CsIBr6 [R-3] by PET-MAD-S 1.6 (machine-learned potential) -> energy of formation -0.67 eV per atom
In2Sc3AlN6 [Pm] by DFT-PBEsol -> lowest optical phonon at the zone centre (negative if imaginary) 124.3 cm⁻¹, mean electronic relative permittivity 8.956, long-wavelength refractive index (mean over directions) 2.993